First-principles data

compound; system; functional; remark; result
amorphous Ga2O3; O atom (neighbours Ga at 1.85 Å (which has 5 O), Ga at 1.85 Å (5 O), Ga at 1.96 Å (5 O)), defect-free, quenched sample 2, 1 eV broadening, energy scale calibrated to ZnO's measured peak; r²SCAN with a full core hole; "not checked against measurements; a learned potential made the glass"; "peak cross-section of the O K-edge absorption (1st of 3 peaks) 1.06 Mb; peak cross-section of the O K-edge absorption (2nd of 3 peaks) 0.79 Mb; peak cross-section of the O K-edge absorption (3rd of 3 peaks) 0.49 Mb"
InGaZnO4 in the amorphous state; O atom (neighbours Zn at 1.98 Å (which has 4 O), In at 2.09 Å (5 O), In at 2.16 Å (5 O), In at 2.16 Å (5 O)), defect-free, melt-quenched sample 1, broadened by 1 eV, energy scale aligned to the experimental peak of ZnO; r²SCAN with half a core hole; "not checked against measurements; a learned potential made the glass"; "peak cross-section of the O K-edge absorption (1st of 5 peaks) 0.93 Mb; peak cross-section of the O K-edge absorption (2nd of 5 peaks) 1.00 Mb; peak cross-section of the O K-edge absorption (3rd of 5 peaks) 0.82 Mb; peak cross-section of the O K-edge absorption (4th of 5 peaks) 0.75 Mb; peak cross-section of the O K-edge absorption (5th of 5 peaks) 0.46 Mb"
amorphous mixed oxide of indium, gallium and zinc in the atomic proportions 1:1:2; O atom (neighbours Zn at 1.94 Å (which has 4 O), Zn at 1.94 Å (4 O), Zn at 2.00 Å (4 O), In at 2.25 Å (5 O)), defect-free, melt-quenched sample 1, broadened by 1 eV, energy scale aligned to the experimental peak of ZnO; r²SCAN with a full core hole; "not checked against measurements; a learned potential made the glass"; "peak cross-section of the O K-edge absorption (1st of 3 peaks) 0.96 Mb; peak cross-section of the O K-edge absorption (2nd of 3 peaks) 0.88 Mb; peak cross-section of the O K-edge absorption (3rd of 3 peaks) 0.43 Mb"
a-InGaO (In:Ga = 3:1); O atom (neighbours Ga at 1.82 Å (which has 5 O), In at 2.06 Å (7 O), In at 2.10 Å (6 O)), defect-free, melt-quenched sample 2, broadened by 1 eV, energy scale aligned to the experimental peak of ZnO; r²SCAN with a full core hole; "not checked against measurements; a learned potential made the glass"; "peak cross-section of the O K-edge absorption (1st of 3 peaks) 0.72 Mb; peak cross-section of the O K-edge absorption (2nd of 3 peaks) 0.87 Mb; peak cross-section of the O K-edge absorption (3rd of 3 peaks) 0.54 Mb"
amorphous mixed oxide of indium, gallium and zinc in the atomic proportions 4:1:1; O atom (neighbours Zn at 1.94 Å (which has 5 O), In at 2.10 Å (6 O), In at 2.19 Å (6 O), In at 2.27 Å (6 O)), defect-free, melt-quenched sample 4, broadened by 1 eV, energy scale aligned to the experimental peak of ZnO; r²SCAN with a full core hole; "not checked against measurements; a learned potential made the glass"; "peak cross-section of the O K-edge absorption (1st of 2 peaks) 0.85 Mb; peak cross-section of the O K-edge absorption (2nd of 2 peaks) 0.98 Mb"
amorphous mixed oxide of indium, gallium and zinc in the atomic proportions 3:1:2; "O atom (neighbours Ga at 1.82 Å (which has 4 O), In at 2.11 Å (5 O), Zn at 2.18 Å (4 O), In at 2.22 Å (6 O); 1.58 Å from the defect) at an O vacancy (charge +2; the missing O was bonded to 1 In, 2 Ga and 1 Zn; nearest metals Zn at 2.0 Å, In at 2.1 Å, Ga at 2.2 Å, Ga at 2.3 Å and In at 3.7 Å), 1 eV broadening, energies calibrated against the measured ZnO peak"; LAK with a full core hole on r²SCAN geometries; "not checked against measurements; a learned potential made the glass; includes a lasting rearrangement of the glass"; "peak cross-section of the O K-edge absorption (1st of 3 peaks) 1.05 Mb; peak cross-section of the O K-edge absorption (2nd of 3 peaks) 0.68 Mb; peak cross-section of the O K-edge absorption (3rd of 3 peaks) 0.75 Mb"
amorphous mixed oxide of indium, gallium and zinc in the atomic proportions 10:1:1; O atom (neighbours Ga at 1.93 Å (which has 5 O), In at 2.09 Å (5 O), In at 2.13 Å (4 O), In at 2.50 Å (7 O)), defect-free, melt-quenched sample 3, broadened by 1 eV, energy scale aligned to the experimental peak of ZnO; r²SCAN with a full core hole; "not checked against measurements; a learned potential made the glass"; "peak cross-section of the O K-edge absorption (1st of 2 peaks) 1.28 Mb; peak cross-section of the O K-edge absorption (2nd of 2 peaks) 0.58 Mb"
amorphous mixed oxide of indium, gallium and zinc in the atomic proportions 1:2:1; "O atom (neighbours Ga at 1.84 Å (which has 4 O), Ga at 1.86 Å (4 O), Zn at 1.89 Å (4 O); 2.48 Å from the defect) at an O vacancy (charge +2; the missing O was bonded to 3 Ga; nearest metals Ga at 2.5 Å, Ga at 2.7 Å, Ga at 3.3 Å, Zn at 3.3 Å and Zn at 3.4 Å), 1 eV broadening, energies calibrated against the measured ZnO peak"; r²SCAN with a full core hole; "not checked against measurements; a learned potential made the glass; includes a lasting rearrangement of the glass"; "peak cross-section of the O K-edge absorption (1st of 2 peaks) 1.21 Mb; peak cross-section of the O K-edge absorption (2nd of 2 peaks) 0.75 Mb"
amorphous In-Ga-Zn oxide (In:Ga:Zn = 3:1:1); mean spectrum of 8 random O atoms, defect-free, quenched sample 2, 1 eV broadening, energy scale calibrated to ZnO's measured peak; LAK with a full core hole on r²SCAN geometries; "not checked against measurements; a learned potential made the glass"; "peak cross-section of the O K-edge absorption (1st of 2 peaks) 0.91 Mb; peak cross-section of the O K-edge absorption (2nd of 2 peaks) 0.65 Mb"
a-InZnO (In:Zn = 1:1); O atom (neighbours Zn at 1.95 Å (which has 5 O), Zn at 1.98 Å (4 O), Zn at 2.07 Å (5 O), In at 2.24 Å (6 O)), defect-free, melt-quenched sample 2, broadened by 1 eV, energy scale aligned to the experimental peak of ZnO; LAK with a full core hole on r²SCAN geometries; "not checked against measurements; a learned potential made the glass"; "peak cross-section of the O K-edge absorption (1st of 2 peaks) 0.95 Mb; peak cross-section of the O K-edge absorption (2nd of 2 peaks) 1.12 Mb"
In2O3 in the amorphous state; "O atom (neighbours In at 2.04 Å (which has 5 O), In at 2.07 Å (5 O), In at 2.16 Å (5 O); 2.89 Å from the defect) at an O vacancy (charge 0; the missing O was bonded to 4 In; nearest metals In at 1.6 Å, In at 2.1 Å, In at 2.1 Å and In at 2.7 Å), 1 eV broadening, energies calibrated against the measured ZnO peak"; LAK with a full core hole on r²SCAN geometries; "not checked against measurements; a learned potential made the glass; it may ionize in a larger cell"; "peak cross-section of the O K-edge absorption (1st of 3 peaks) 0.98 Mb; peak cross-section of the O K-edge absorption (2nd of 3 peaks) 0.66 Mb; peak cross-section of the O K-edge absorption (3rd of 3 peaks) 0.39 Mb"
amorphous mixed oxide of indium, gallium and zinc in the atomic proportions 1:1:4; O atom (neighbours Ga at 1.83 Å (which has 4 O), Zn at 1.92 Å (4 O), In at 2.28 Å (6 O)), quenched structure 2 without defects, reorganized into a lower-energy form, spectrum broadened by 1 eV, energy scale aligned using the measured ZnO peak; r²SCAN with half a core hole; "not checked against measurements; a learned potential made the glass"; "peak cross-section of the O K-edge absorption (1st of 5 peaks) 1.00 Mb; peak cross-section of the O K-edge absorption (2nd of 5 peaks) 1.01 Mb; peak cross-section of the O K-edge absorption (3rd of 5 peaks) 0.85 Mb; peak cross-section of the O K-edge absorption (4th of 5 peaks) 0.78 Mb; peak cross-section of the O K-edge absorption (5th of 5 peaks) 0.50 Mb"
amorphous In-Ga-Zn oxide (In:Ga:Zn = 2:1:2); O atom (neighbours Ga at 1.82 Å (which has 5 O), Zn at 1.87 Å (4 O), Zn at 1.95 Å (5 O)), defect-free, quenched sample 2, 1 eV broadening, energy scale calibrated to ZnO's measured peak; r²SCAN with a full core hole; "not checked against measurements; a learned potential made the glass"; "peak cross-section of the O K-edge absorption (1st of 4 peaks) 1.03 Mb; peak cross-section of the O K-edge absorption (2nd of 4 peaks) 1.06 Mb; peak cross-section of the O K-edge absorption (3rd of 4 peaks) 0.52 Mb; peak cross-section of the O K-edge absorption (4th of 4 peaks) 0.46 Mb"
a-InGaO (In:Ga = 1:1); "O atom (neighbours In at 2.04 Å (which has 6 O), In at 2.14 Å (5 O), In at 2.15 Å (7 O); 3.4 Å from the defect) at an O vacancy (charge 0; the missing O was bonded to 1 In and 2 Ga; nearest metals Ga at 1.4 Å, Ga at 1.6 Å, In at 2.6 Å, In at 3.8 Å and In at 3.9 Å), 1 eV broadening, energies calibrated against the measured ZnO peak"; r²SCAN with half a core hole; "not checked against measurements; a learned potential made the glass"; "peak cross-section of the O K-edge absorption (1st of 4 peaks) 1.38 Mb; peak cross-section of the O K-edge absorption (2nd of 4 peaks) 0.97 Mb; peak cross-section of the O K-edge absorption (3rd of 4 peaks) 0.58 Mb; peak cross-section of the O K-edge absorption (4th of 4 peaks) 0.41 Mb"
amorphous In-Ga-Zn oxide (In:Ga:Zn = 1:3:2); O atom (neighbours Ga at 1.85 Å (which has 4 O), Ga at 1.85 Å (4 O), Zn at 2.06 Å (4 O)), defect-free, quenched sample 4, 1 eV broadening, energy scale calibrated to ZnO's measured peak; r²SCAN with a full core hole; "not checked against measurements; a learned potential made the glass"; "peak cross-section of the O K-edge absorption (1st of 3 peaks) 1.12 Mb; peak cross-section of the O K-edge absorption (2nd of 3 peaks) 1.05 Mb; peak cross-section of the O K-edge absorption (3rd of 3 peaks) 0.39 Mb"